First-principles data

* HfTiN2 (P-6m2): r2SCAN DOS within ~0.2 eV of EF 0.471 states/eV per atom, spin polarisation in the vicinity of the Fermi level 23.77 %, maximum local spin moment 0.616 μB
* WC-type TaC: PBE DOS within ~0.2 eV of EF 0.846 states/eV per atom, avg. Fermi velocity vF 3.605 10⁵ m/s
* Pt2Pd3Ge2Sn3 (P3m1), under 4 GPa pressure: optB88-vdW DOS within ~0.2 eV of EF 0.447 states/eV per atom
* Sc2Mn2N3Cl3 (P-6m2): revPBE DOS within ~0.2 eV of EF 0.169 states/eV per atom, spin polarisation in the vicinity of the Fermi level 65.44 %, maximum local spin moment 3.987 μB
* theta-CuGa2, +4.5% equibiaxial strain in (001), other strain components zero: r2SCAN DOS within ~0.2 eV of EF 0.302 states/eV per atom, avg. Fermi velocity vF 10.68 10⁵ m/s, average in-plane stress (σxx + σyy)/2 (tensile > 0) 6.516 GPa
* Pd: LDA DOS within ~0.2 eV of EF 2.128 states/eV per atom, avg. Fermi velocity vF 2.960 10⁵ m/s, G_Hill 59.76 GPa, Young's modulus (Voigt–Reuss–Hill average) 165.1 GPa, single-crystal elastic constant C11 272.6 GPa, single-crystal elastic constant C12 211.3 GPa; vs experiment: shear modulus 50 GPa (fcc, 298 K, annealed), Young's modulus 123 GPa (polycrystal, 293 K), C11 222.13 GPa (single crystal, 293 K, ultrasonic), C12 176.1 GPa (fcc, 0 K)
* NbWZrS6, free-standing 2D crystal: GFN1-xTB (tight binding) DOS within ~0.2 eV of EF 0.606 states/eV per atom
* PbSnO2Te (I4mm): LDA DOS within ~0.2 eV of EF 0.302 states/eV per atom
* BiSbSe4 (P-6m2): SCAN DOS within ~0.2 eV of EF 0.651 states/eV per atom
* LiInOTe (Pmm2), -1.5% biaxial strain parallel to (001): PBE DOS within ~0.2 eV of EF 0.271 states/eV per atom, avg. Fermi velocity vF 4.712 10⁵ m/s, energy relative to the unstrained structure 1.542 meV per atom, average in-plane stress (σxx + σyy)/2 (tensile > 0) -0.683 GPa
* Nb2S3Se (P3m1), at 1.5 GPa: r2SCAN+D3(BJ) DOS within ~0.2 eV of EF 0.856 states/eV per atom
* HfNi2Si2 (I4/mmm), +2% biaxial strain parallel to (001): rVV10+SOC DOS within ~0.2 eV of EF 0.483 states/eV per atom